Crystal	Case	Functional	Remark	Result
H-terminated Si₀.₅Ge₀.₅(100)-(2×1) (one H per dimer atom)	gain peak (mostly the Si-H stretch of SiH bonded to two Ge and Si) in the infrared difference spectrum (after less before, reacting groups only, field normal to the surface, 20 cm-1 line width) of the step Si-H* + Hf(NMe2)4 → Si-Hf(NMe2)3* + HNMe2, in-plane cell area of 1.2 nm²	r2SCAN+rVV10	one random arrangement of the alloy; the product may have lower forms	vibrational frequency in the harmonic approximation 2135 cm⁻¹
clean Si(001)-2×1	band of the Si-Si stretch of SiH2 bonded to Si (one mode per cell) at the reacting site after the step Si2H6(g) → Si2H5* + H* (at the two atoms of one dimer (bare Si and bare Si)), 2.4 nm² cell	DFT-PBEsol	the product may have lower forms	vibrational frequency in the harmonic approximation 400 cm⁻¹
gaseous BBr3⁻	doublet, anion of: boron tribromide	ωB97X-D3(BJ)	-	harmonic vibrational frequency of mode 1 of 6 (ascending order) 130 cm⁻¹; harmonic vibrational frequency of mode 2 of 6 (ascending order) 131 cm⁻¹; harmonic vibrational frequency of mode 3 of 6 (ascending order) 200 cm⁻¹; harmonic vibrational frequency of mode 4 of 6 (ascending order) 418 cm⁻¹; harmonic vibrational frequency of mode 5 of 6 (ascending order) 633 cm⁻¹; harmonic vibrational frequency of mode 6 of 6 (ascending order) 633 cm⁻¹
bare Ru(0001)	band of the wag of CH2 bonded to C and S (mixed with the rock of CH3 bonded to C; one mode per cell) at the reacting site after the step EtSH → SEt* + H* (EtSH dissociates at a bond to H), 1.0 nm² cell	DFT-PBEsol	such values missed their lab check in r2SCAN+rVV10; the product may have lower forms	vibrational frequency in the harmonic approximation 1180 cm⁻¹
α-quartz silicon(IV) oxide	(Zr_Si + C_Si) complex, charge 0, C1 symmetry, local vibrational mode: the highest of 5, in a phonon gap	RPBE at r2SCAN's lattice	its lab check passed, but had no case like this; the structure may be metastable in r2SCAN	vibrational frequency in the harmonic approximation 987 cm⁻¹
(0001) surface of β-Si₃N₄ bearing 6.0 NH₂ and 6.0 NH per square nanometer	band of the antisymmetric deformation of CH3 bonded to N (mixed with the umbrella of CH3 bonded to N; 8 modes per cell) at the reacting site after the step N-H* + SiMe2(NMe2)2 → N-SiMe(NMe2)2* + CH4, in-plane cell area of 1.5 nm²	rev-vdW-DF2	such values missed their lab check in r2SCAN+rVV10; the product may have lower forms	intensity-weighted average harmonic wavenumber 1446 cm⁻¹
wurtzite gallium mononitride	Fᵢ defect, charge +1, C1 symmetry, local vibrational mode: the 2nd highest of 2, in a phonon gap	PBEsol at r2SCAN's lattice	its lab check passed, but had no case like this	vibrational frequency in the harmonic approximation 410 cm⁻¹
gaseous Os(OH)⁻	quintet, anion of: hydroxoosmium	ωB97X-D3(BJ)	-	harmonic vibrational frequency of mode 1 of 3 (ascending order) 488 cm⁻¹; harmonic vibrational frequency of mode 2 of 3 (ascending order) 607 cm⁻¹; harmonic vibrational frequency of mode 3 of 3 (ascending order) 3837 cm⁻¹
clean AlAs(110)	band of the umbrella of CH3 bonded to C (3 modes per cell) at the reacting site after the step AsH2C(CH3)3(g) → AsHC(CH3)3* + H* (at two bonded surface atoms (bare Al and bare As)), in-plane cell area of 1.4 nm²	rev-vdW-DF2	the product may have lower forms	intensity-weighted average harmonic wavenumber 1345 cm⁻¹
hydroxylated α-Al2O3(0001), with 15.3 bridging OH per nm²	band of the antisymmetric Si-Cl stretch of Cl bonded to Si (mixed with the skeletal bend at Si bonded to three Cl and O; 2 modes per cell) at the reacting site after the step O-H* + SiCl4 → O-SiCl3* + HCl, 1.4 nm² cell	rev-vdW-DF2	such values missed their lab check in r2SCAN+rVV10; the product may have lower forms; less sure, as it couples to atoms that were held	intensity-weighted average harmonic wavenumber 517 cm⁻¹
otherwise H-covered Ge(001)-2×1, with its top layer of Si	band of the Si-H stretch of SiH bonded to two Ge (one mode per cell) at the reacting site after the step Cl* + H* → HCl(g) (with both atoms from the first of two neighbouring top atoms that aren't dimerised (SiH-Cl and SiH-H); each site atom also has an outer H), in-plane cell area of 2.6 nm²	rev-vdW-DF2	the product may have lower forms	vibrational frequency in the harmonic approximation 2078 cm⁻¹
gaseous TaClBr⁺	triplet, cation of: bromochlorotantalum	ωB97X-D3(BJ)	-	harmonic vibrational frequency of mode 1 of 3 (ascending order) 76 cm⁻¹; harmonic vibrational frequency of mode 2 of 3 (ascending order) 324 cm⁻¹; harmonic vibrational frequency of mode 3 of 3 (ascending order) 468 cm⁻¹